Simulation summary

| formula | space group | case | method | remark | defect formation enthalpy ΔH_f [eV] |
|---|---|---|---|---|---|
| triclinic In₆NP₂As₃ | P1 | neutral phosphorus vacancy defect (site 1 of 2), 24-atom host supercell, chemical potentials taken from the elemental phases | mBEEF | doubtful: it includes the strain energy of another functional's geometry | 1.9 |
| orthorhombic intermetallic Ag₅Al | Cmmm | neutral silver vacancy defect (site 3 of 3), 36-atom simulation cell, Ag-rich chemical potentials | GGA-PBEsol | - | 0.9 |
| ZrHf₂S₄Se₂ | - | neutral zirconium vacancy defect in a sheet, 36-atom host supercell, chemical potentials taken from the elemental phases | SevenNet-l3i5+D3(BJ) (machine-learned potential) | - | 7.0 |
| hexagonal GaHf₄AsN₂ | P6̄m2 | neutral antisite gallium on the hafnium sublattice (site 1 of 2), 32-atom host supercell, chemical potentials taken from the elemental phases | PET-MAD-S 1.6 (machine-learned potential) | - | 4.1 |
| Zr2TiNb3N6 | P3m1 | neutral N vacancy (site 5 of 6), 48-atom cell, from the pure elements | r²SCAN | - | 2.9 |
| calcite-type FeBO₃ | - | neutral oxygen interstitial, 40-atom host supercell, chemical potentials taken from the elemental phases | GGA-PBEsol | - | 2.7 |
| tetragonal RhLaSiN | P4/nmm | neutral antisite silicon on the rhodium sublattice, 32-atom host supercell, chemical potentials taken from the elemental phases | MACE-MPA-0 (machine-learned potential) | - | 2.0 |
| triclinic hafnium molybdenum carbide Hf₂Mo₂C₃ | P1̄ | neutral carbon vacancy defect (next to 4 Hf and 2 Mo), 35-atom host supercell, chemical potentials taken from the elemental phases | HSE | doubtful: it includes the strain energy of another functional's geometry | 1.6 |
| tetragonal intermetallic ZrMnRh₂ | P4/mmm | neutral rhodium vacancy defect, 32-atom host supercell, chemical potentials taken from the elemental phases | r²SCAN | not the ground state | 2.3 |
| SrLaAgSe3 | Cmcm | neutral Se vacancy (5-fold site), 36-atom cell, from the pure elements | PET-OMat-S+D3(BJ) (machine-learned potential) | - | 3.3 |
| monoclinic gallium aluminum arsenide Ga₆AlAs₇ | C2 | neutral antisite aluminum on the gallium sublattice (site 2 of 3), 56-atom host supercell, chemical potentials taken from the elemental phases | SevenNet-0+D3(BJ) (machine-learned potential) | - | -0.3 |
| tetragonal intermetallic TiW₂Al₅ | P4/mmm | neutral antisite aluminum on the titanium sublattice, 32-atom host supercell, chemical potentials taken from the elemental phases | r²SCAN | - | 0.3 |